DFT results

Formula	Symmetry	observed	Method	Remark	Energy of formation [eV per atom]
Ba3O2Te	I4/mmm, No. 139	-	SevenNet-0 (machine-learned potential)	-	-2.03
BiOF	R-3m	-	DFT-LDA	-	-1.86
ordered Hf0.5Zr0.5	R-3m, No. 166	-	DFT (PBEsol)	-	0.05
GaInNAs	Pmm2, No. 25	-	DFT (PBEsol)	-	-0.02
Ti2ZrN3	P2/m	-	DFT (PBEsol)	-	-1.90
Pb2SnSe4	Ama2	-	MACE-MPA-0 (machine-learned potential)	-	-0.45
Zn2Sn3CdO6	P4mm, No. 99	-	MACE-MPA-0 (machine-learned potential)	doubtful: it includes the strain energy of another functional's geometry	-1.20
Zn5S2SeTe2	I-4m2, No. 119	-	DFT-LDA	-	-0.55
W2VHfSi4	Pmm2, No. 25	-	DFT (PBE)	-	-0.18
GaRh2Eu	P6_3/mmc, No. 194	-	PBE+U	-	-0.59
cubic perovskite YAlO3	Pm-3m	YAlO3 (perovskite, Pnma): formation enthalpy = -1813.4 kJ/mol (298 K)	SevenNet-0 (machine-learned potential)	-	-3.23
BiSbSeTe2	R3m	-	DFT (PBE)	doubtful: it includes the strain energy of another functional's geometry	-0.23